Calculated properties

At the PET-MAD-S 1.6 (machine-learned potential) level, CsSnAs (P63mc) shows a shear modulus (Hill average) of 14.38 GPa, a Young's modulus (Hill average) of 35.66 GPa, an elastic constant C11 of 39.58 GPa, an elastic constant C12 of 14.99 GPa, an elastic constant C13 of 13.03 GPa and an elastic constant C33 of 44.46 GPa.